Calculated properties

HgReO3 (Pm-3m) by GGA-PBEsol => calculated band gap Eg 0.00 eV
PdNiSi2, (010) film, about 11 Å thick (on the ordered crystal's own axes), with Sn for the outermost Si by GGA-PBE => E_vac − EF 4.22 eV
TaMo(110) (Pm-3m, cubic), 13.6 Å film by GGA-PBEsol => calculated band gap Eg 0.00 eV
WO2 (P6_3/mmc, hexagonal), two-dimensional crystal, 1 layer by rev-vdW-DF2 => conduction band minimum below the vacuum level 5.26 eV
MgO (Fm-3m), (001) surface, 6.3 Å film by HSE03 => conduction band minimum below the vacuum level 1.56 eV; vs observed: MgO (Fm-3m): electron affinity = 1 eV
Sn4Si3GeO16 (Imm2, orthorhombic), neutral Sn vacancy (V_Sn) (site 3 of 4), 24-atom cell by GGA-PBE => average outward movement of the atoms coordinating the defect site 0.067 angstrom, largest displacement magnitude among host-lattice atoms 0.132 angstrom
Mg2ZnO3(10-10) (P-3m1, trigonal), 10.4 Å film by GGA-PBEsol => ionization potential (IP) 3.99 eV
Fe4Co3Pd (Im-3m), neutral Co vacancy, 32-atom cell, from the pure elements by r2SCAN meta-GGA (remark: doubtful: it includes the strain energy of another functional's geometry) => formation energy 1.77 eV
InAlP2(11-20) (P3m1, trigonal), 8.0 Å film by GGA-PBEsol => average nearest-neighbor distance 2.386 angstrom, film thickness measured between the outermost atomic centers 6.667 angstrom, minimum interatomic distance 2.318 angstrom
Zn2STe (R3m, rhombohedral) by PET-OMAD-S (machine-learned potential) => cell volume per atom 23.5 Å³ per atom
fcc Ir (Fm-3m) by rSCAN => density of states within about 0.4 eV of the Fermi energy 0.860 states/eV per atom
TaSnSe4 (C2/m, monoclinic) by PBE+D3(BJ) => mean interlayer spacing ⟨d⟩ 5.969 angstrom
Hf2NbMo3N6 (P-62m) by revPBE (remark: doubtful: it includes the strain energy of another functional's geometry) => excess enthalpy over a mechanical mixture of P-6m2 NbMoN2 and P-6m2 HfMoN2 -16.29 meV/atom
HfZrN2(110) (P4/mmm, tetragonal), 4.6 Å film by GGA-PBEsol (remark: doubtful: it includes the strain energy of another functional's geometry) => specific surface energy 1.74 J/m²
Ta3N5, (001) film, about 10 Å thick, with Sb for the outermost Ta by GGA-PBEsol => conduction band minimum below the vacuum level 4.48 eV
MgSiN2(11-20) (P3m1, trigonal), 10.8 Å film by GGA-PBEsol => average nearest-neighbor distance 1.770 angstrom, film thickness measured between the outermost atomic centers 9.923 angstrom, minimum interatomic distance 1.630 angstrom
AlTaO4 (I4_1md, tetragonal), Zn incorporated on the Al sublattice (Zn_Al), 1 in 6 by GGA-PBE => calculated largest gap near EF 2.787 eV, calculated E_gap (HOMO-LUMO) 0.000 eV
NiCu4Al5 (Cm) by GGA-PBE => density of states within about 0.2 eV of the Fermi energy 0.241 states/eV per atom
C (Fd-3m, cubic), neutral C self-interstitial (C_i), 54-atom cell by r2SCAN meta-GGA => calculated largest gap near EF 1.104 eV, calculated E_gap (HOMO-LUMO) 1.104 eV; vs observed: undoped C (diamond, Fd-3m): band gap = 5.45 eV (298 K)
InGaAl2O6 (R3), neutral In-on-Al antisite (site 1 of 2), 40-atom cell by HSE06@PBE => calculated largest gap near EF 4.465 eV, calculated E_gap (HOMO-LUMO) 4.465 eV
GaAl2N3 (P2, monoclinic), O incorporated on the N sublattice (O_N) (next to 2 Al and 2 Ga), 1 in 12 by r2SCAN meta-GGA => substitution energy -0.34 eV
Pt2GeSi, slab cut parallel to the (100) plane, about 7 Å thick ({110} on the underlying tetragonal axes), with Zr for the outermost Ge by GGA-PBEsol => density of states within about 0.2 eV of the Fermi energy 0.392 states/eV per atom
ScInAl2O6 (R3) by SevenNet-0+D3(BJ) (machine-learned potential) => polycrystalline shear wave velocity 4.224 km/s, θD from elastic constants 648.7 K
In4AsP3 (Cm) by optB86b-vdW (remark: doubtful: it includes the strain energy of another functional's geometry) => excess enthalpy over a mechanical mixture of P63mc InP and P63mc InAs 5.162 meV/atom
CoNiB2(100) (Pmn2_1, orthorhombic), 4.5 Å film by DFT-LDA (remark: doubtful: it includes the strain energy of another functional's geometry) => specific surface energy 3.41 J/m²
MoRuP(10-10) (P-62m, hexagonal), 21.0 Å film by r2SCAN+rVV10 => calculated band gap Eg 0.00 eV; vs observed: bulk MoRuP (Co2P type, Pnma): band gap = 0 eV (a metal, no gap)
Hf3S2Se2Te2 (C2/m, monoclinic) by r2SCAN+D3(BJ) => mean interlayer spacing ⟨d⟩ 6.454 angstrom
W3MoS8 (P-6m2), Cl substituting for S (site 2 of 4), 1 in 24 by r2SCAN+D3(BJ) => substitution energy 1.60 eV
KFeSe2 (C2/c, monoclinic) by r2SCAN meta-GGA => a-axis lattice constant 7.357 angstrom, b-axis length 11.78 angstrom, unit-cell edge length c 5.666 angstrom
chalcopyrite CuInS2(110) (I-42d, tetragonal), 5.8 Å film by PET-OMat-S (machine-learned potential) => specific surface energy 0.40 J/m²
RuPt (P4/mmm, tetragonal) by PET-OMat-S (machine-learned potential) => cell volume per atom 14.6 Å³ per atom
Sn3N4 (I4_1/amd, tetragonal), Al incorporated on the Sn sublattice (Al_Sn) (4-fold site), 1 in 12 by GGA-PBE (remark: doubtful) => net magnetic moment of the simulation cell (spin only) 0.943 μB